An In atom (bonded to 5 O at 2.10 to 2.14 Å) in low-density a-InGaZnO₄ model with ρ = 4.75 g·cm⁻³ (quenched sample no. 2, free of defects) was studied in r²SCAN (remark: such values missed their lab check, which had only other elements; a learned potential made the glass), where its indium-115 quadrupolar coupling C_Q equals 171 MHz and its η (EFG) equals 0.85.
An In atom (bonded to 5 O; to 6 O without the defect; 3.30 Å from the defect) at interstitial H (charge -1; as H on metal; nearest metals Zn at 1.7 Å, In at 2.0 Å, Zn at 2.7 Å, In at 2.8 Å and In at 3.2 Å) in amorphous indium zinc oxide with an atomic In:Zn ratio of 2:1 was studied in LAK on r²SCAN geometries (remark: such values missed their lab check, which had only other elements; a learned potential made the glass; usually not the lowest form at this charge; the sign means little, as η is near 1), where its indium-115 quadrupolar coupling C_Q equals -161 MHz.